DFT results

Al2 Ga1 Ni3 in P4/mmm, no. 123 / DFT (r2SCAN) / density of states at the Fermi energy 0.41 per eV per atom
F6 La1 Rh1 in R-3, no. 148 / r²SCAN shifted to the HSE06 gap / zero-frequency electronic refractive index 1.60 / high-frequency dielectric constant 2.55 / optical constant n at 589 nm 1.61 / optical birefringence (λ → ∞) 0.021 / optical birefringence at 589 nm 0.022 / reciprocal dispersive power 54
Cu1 Pa1 Pd6 in P4/mmm, no. 123 / DFT (r2SCAN) / reflectance dip wavelength 550 nm / reflectance at the dip 49 %
In3 Sr6 Zn1 in P2$_{1}$/m, no. 11 / DFT (r2SCAN) / shortest Sr–Zn bond length 3.23 Å / shortest Sr–In bond length 3.33 Å / shortest In–In distance 3.36 Å
Br4 Ca1 Mg1 in C2/m, no. 12 / hybrid DFT (HSE06) / calculated electronic band gap 5.30 eV
BiRhSbO6 in P-31c / DFT (r2SCAN) / occupation n_5s per Sb atom 0.7 / occupied Sb 5s band center relative to the Fermi level -8.49 eV / occupation n_5p per Sb atom 1.0 / occupied Sb 5p band center relative to the Fermi level -5.59 eV / occupation n_2p per O atom 4.9 / occupied O 2p band center relative to the Fermi level -3.69 eV
Bi1 P1 in C2/m, no. 12 / r²SCAN+rVV10 / CIELAB lightness 78 / a* coordinate in CIELAB color space 1 / colour coordinate b* 3 / C*$_{ab}$ 3
Ir2 Si1 Y3 in Pnma, no. 62 / DFT (r2SCAN) / bandgap calculated with spin–orbit coupling (SOC) 0.00 eV
Ca1 Cu4 Si2 in Cmmm, no. 65 / DFT (r2SCAN) (remark: metallic, and in good metals electrons carry most of the heat) / bulk modulus divided by modulus of rigidity 1.95 / longitudinal sound velocity v$_{L}$ 5.71 km s⁻¹ / transverse sound velocity 3.15 km s⁻¹ / v$_{m}$ 3.51 km s⁻¹ / characteristic Debye temperature Θ 426 K / theoretical minimum κ$_{L}$ 1.1 W/(m K)
Ba1 Cu1 In1 Pd1 in R3m, no. 160 / DFT (r2SCAN) / main component V$_{zz}$ of the EFG tensor at In 21.0 ×10²¹ V/m² / asymmetry parameter η of the In EFG tensor 0.00 / In quadrupolar coupling magnitude 392 MHz / highest zero-field quadrupole resonance frequency of the In nuclei 65.4 MHz
AuGaSn in P-1 / DFT (r2SCAN) / shortest Ga–Ga distance 2.54 Å / shortest Au–Ga bond length 2.62 Å / shortest Au–Sn bond length 2.81 Å
Li6 N4 Ru1 in P4$_{2}$/nmc, no. 137 / DFT (r2SCAN) / m$_{e}$* in the ab plane 3.5 m₀ / effective electron mass in the c direction 2.6 m₀
Au3 Pd4 Pt2 in C2/m, no. 12 / DFT (r2SCAN) / atomic volume 15.8 A^3/atom
C$_{5}$H$_{6}$N$_{2}$O$_{2}$S in P-1, no. 2 / r²SCAN+rVV10 / avg. Bader charge (C) 0.19 e / avg. Bader charge (H) 0.23 e / avg. Bader charge (O) -1.40 e / avg. Bader charge (N) -1.38 e / avg. Bader charge (S) 3.24 e
Cu1 Ga1 Mn1 Te4 in P4$_{1}$22, no. 91 / r²SCAN+rVV10 / magnetization 0.20 T / spin polarization at the Fermi level 41 %
Ag1 Y1 Zr1 in Cmcm, no. 63 / DFT (r2SCAN) / Drude plasma energy ħΩ_p 2.98 eV / root mean square (RMS) electron velocity on the Fermi surface 3.23 ×10⁵ m/s / interconnect figure of merit ρλ 19.6 ×10⁻¹⁶ Ω m² / smallest principal plasma frequency 2.21 eV / largest principal plasma frequency 3.44 eV / ρλ product along the best axis 16.0 ×10⁻¹⁶ Ω m²
Cr5Ir in Cmmm / DFT (r2SCAN) / density of states at the Fermi energy 0.62 per eV per atom
Na2 Po2 Zn1 in Ibam, no. 72 / r²SCAN+rVV10 / occupation n_3d per Zn atom 10 / occupied Zn 3d band center relative to the valence band maximum -6.93 eV / occupation n_6p per Po atom 5.1 / occupied Po 6p band center relative to the valence band maximum -1.58 eV
Au6 Ca5 Zn1 in Immm, no. 71 / DFT (r2SCAN) / reflectance at a wavelength of 450 nm 56 % / reflectance at a wavelength of 550 nm 60 % / reflectance at a wavelength of 633 nm 61 % / reflectance at a wavelength of 650 nm 62 %
Pd12Cu3Al in P4/mmm / DFT (r2SCAN) / density of states at the Fermi energy 1.05 per eV per atom
I1 Sr1 Te1 Tl1 in R3m, no. 160 / r²SCAN shifted to the HSE06 gap with spin–orbit coupling / ordinary refractive index at 589 nm 2.64 / n (E ∥ c, λ = 589 nm) 2.63
Ni6 Sc1 Si6 in P6/mmm, no. 191 / DFT (r2SCAN) / ρλ figure of merit along the worst transport axis 24.0 ×10⁻¹⁶ Ω m²
Al3 Bi5 Cl12 in R-3c, no. 167 / r²SCAN+rVV10 / effective mass of electrons 5.60 m₀
Ga1 In2 in I4/mcm, no. 140 / DFT (r2SCAN) / shortest Ga–Ga distance 2.81 Å / shortest In–Ga bond length 3.04 Å
O8 Rb3 Sc1 V2 in P-3m1, no. 164 / DFT (r2SCAN) / stiffness coefficient c$_{11}$ 144 GPa / stiffness coefficient c$_{12}$ 43.3 GPa / stiffness coefficient c$_{13}$ 22.8 GPa / stiffness coefficient c$_{33}$ 75.8 GPa / stiffness coefficient c$_{44}$ 16.5 GPa / stiffness coefficient c$_{14}$ -8.3 GPa
In3 La6 Rh1 in Pnnm, no. 58 / DFT (r2SCAN) / density of states at the Fermi energy 0.78 per eV per atom
Ag3 Ca3 Mg1 in C2/m, no. 12 / DFT (r2SCAN) / ρλ figure of merit along the worst transport axis 21.8 ×10⁻¹⁶ Ω m²
Al1 Ga2 Ti5 in I4/mmm, no. 139 / DFT (r2SCAN) / absorptive part of the interband relative permittivity at 3 eV 14 / absorptive part of the interband relative permittivity at 5 eV 9.5
B4 Mo3 O12 Sr1 in P1, no. 1 / r²SCAN+U / magnetization M 0.00 μB/atom
BaPu(BO3)2 in R-3 / r²SCAN+U / magnitude of the Pu spin magnetic moment with spin-orbit coupling 3.44 Bohr magnetons / spin contribution to the total magnetic moment with SOC 3.85 μB per formula unit
Ag4 S4 Zr1 in I-42m, no. 121 / DFT (r2SCAN) / r2SCAN-calculated gap in the absence of spin-orbit effects 1.60 eV
C$_{15}$H$_{12}$O$_{5}$ in P-1, no. 2 / r²SCAN+rVV10 / atomic volume 9.0 A^3/atom